Simulation summary

AgRuS₃ (silver ruthenium sulfide) [R3̄c] / r²SCAN+rVV10 / volume 17.3 Å³ per atom
W₃MgCN₄ [R3m] / r2SCAN / volume 9.8 Å³ per atom
RuPd₃P₅ (ruthenium palladium phosphide) [Cc] / r²SCAN+rVV10 / net magnetic moment 0.00 μB per atom
AgCoS₂ (silver cobalt sulfide) [R3̄m] / r²SCAN+rVV10 / volume 16.9 Å³ per atom